Task: estimate the r²SCAN result for the (10-11) facet of C2PTi3 (space group No. 194).
Answer: γ_surf 2.1 J m⁻²

Task: estimate the r²SCAN result for the O_{i} defect in Ca5Ni2Sb (space group No. 140).
Answer: binding energy for single-O insertion 5.50 eV, ΔV_rel(O_i) -6.1 Å3 and change in the cell's net magnetic moment due to a single oxygen interstitial 0.60 Bohr magnetons

Q: What does HSE give for NaDyW2O8 (space group P2/c)?
A: The heat of formation is -2.5 eV per atom.

Task: estimate the HSE result for Al3HNa4O13Si3 (space group No. 161).
Answer: calculated minimum vertical gap between the valence and conduction bands 5.99 eV